First-principles data

At the HSE06 level, Na2Cd3SnO6 in P3112 shows a formation energy of -1.4 eV per atom.

According to r2SCAN, the (331) FeAl3N4 surface in P-43m (remark: may be polar) has a surface energy of 2.4 J/m².

At the PBEsol level, LaTiN2 in Pnma shows a volume of 13 Å³ per atom.

At the r2SCAN level, Rb4Pt3S5 in R-3 shows a bulk modulus of 26 GPa.

At the r2SCAN, from the optical spectrum level, Ba10Au5Al in Fmm2 shows a plasma energy of the free electrons of 1.44 eV.

According to r2SCAN+U, CuGeO3 (copper germanate) in Pnma has a net magnetic moment of 0.0 μB per atom.

According to r2SCAN, FeSe2 (iron diselenide) in Pa-3 has a shear modulus of 108 GPa and a Young's modulus of 251 GPa.

According to r2SCAN, Ta5Pd3Se in P4/nmm has a net magnetic moment of 0.0 μB per atom.

According to r2SCAN+rVV10, the (2-1-12) surface of NaLu6Sn2N9 in P-31m has an ionization potential of 3.8 eV.

According to Boltzmann equation in r2SCAN+rVV10, BeSeO4 (beryllium selenate) in P3121 has a share of the lattice thermal conductivity that is tunnelling between modes at 300 K by the Boltzmann equation in r2SCAN of 5.62 %, a ratio of the best direction's lattice thermal conductivity to the worst's at 300 K by the Boltzmann equation in r2SCAN of 1.88, a lattice thermal conductivity in its worst direction at 300 K by the Boltzmann equation in r2SCAN of 5.15 W/(m K), a mean width of the phonons, as a share of their frequency, at 300 K by the Boltzmann equation in r2SCAN of 1.49 % and a mean lattice thermal conductivity in r2SCAN with dispersion forces at 300 K of 6.7 W/(m K).

According to r2SCAN, LiAl4 in I4/m has a net magnetic moment of 0.0 μB per atom.

At the PBEsol level, Ca4TlPb3 in Im-3m (wavelength: 800, thickness: 10) shows a least plasma energy over polarisations of 6.18 eV, a ratio of the second-greatest to the greatest of the three principal plasma energies of 1, a reflectance at 800 nm of 83 %, a plasmonic quality −ε1/ε2 at 800 nm of 2.15, a lightness L* of 79 and a redness a* of 10.

At the r2SCAN+rVV10 level, the (11-26) surface of (As2)(S6)2(As4O6)2 in R-3m shows a surface energy of 0.1 J/m².

According to r2SCAN, CoSc(BO3)2 in R-3 has a density of 4.14 g/cm³, an energy above competing phases of 41 meV/atom and a cohesive energy of 6.39 eV/atom.

According to r2SCAN, the (001) surface of rippite (KNbSi2O7) (remark: may be polar) has a surface energy of 0.8 J/m².

According to HSE06, Sb4SeS6 in P2 has a calculated least direct gap of 1.36 eV.